Simulation summary

Compound & Symmetry & Theory & Transverse speed of sound in a polycrystal [km/s] & Elastic Debye temperature [K] \\
\hline
orthorhombic Ti$_{3}$AlCu$_{12}$ & Fmm2 & PET-MAD-S 1.6 (machine-learned potential) & 2.638 & 379.4 \\